compound & symmetry & functional & cohesive energy E_coh [eV atom⁻¹] \\
\hline
Cr5B3 & I4/mcm & r2SCAN+rVV10 & 5.01 \\